Compound & Symmetry & Method & States at the Fermi level [per eV per atom] \\
\hline
Ag6MnCl12 & R-3 & r2SCAN+U+rVV10 & 0.35 \\
Pd3 Pt2 Zn2 & C2/m, No. 12 & r2SCAN & 0.54 \\
Pd2 Sc1 Si2 & Cmc2$_1$, No. 36 & r2SCAN & 0.46 \\
Fe3 Hf4 Ni1 & Pmmm, No. 47 & r2SCAN & 0.48 \\
In2 N3 Sr10 & C2/m, No. 12 & r2SCAN+rVV10 & 0.065 \\
Sc3ZrP3 & P213 & r2SCAN & 0.72 \\
Ag2 Bi1 Mn1 S4 & Pmn2$_1$, No. 31 & r2SCAN & 0.30 \\
Al1 Au6 Pd1 & Amm2, No. 38 & r2SCAN & 0.29 \\
Al2 Ca3 In4 & C2/m, No. 12 & r2SCAN & 0.42 \\
H7 Li3 Ni2 & I4/mmm, No. 139 & r2SCAN & 0.036 \\
Hf3TaZn2 & P4/mmm & r2SCAN & 0.72 \\
Al1 Lu3 Ni8 & P6$_3$/mmc, No. 194 & r2SCAN & 0.72 \\
Al1 Co1 Zr4 & P4/mcc, No. 124 & r2SCAN & 1.10 \\
Au3 Li3 Zn2 & Immm, No. 71 & r2SCAN & 0.22 \\
Co3 Ni4 & I4/mmm, No. 139 & r2SCAN & 0.88 \\
Ni1 Pt1 Se4 & P2/m, No. 10 & r2SCAN+rVV10 & 0.32 \\